Calculated properties

Crystal  System  Method  Remark  Relaxation energy (charge 0, from the geometry of charge -1) [eV]  Relaxation energy (charge -1, from the geometry of charge 0) [eV]
ferroelectric orthorhombic hafnium(IV) oxide  vacant Hf site, net spin 0 μB at charge 0 and 1 μB at charge -1  DD-r2SCAN  the same atoms are lower as another defect; a lower electronic state was found; such values missed their lab check  2.52  4.39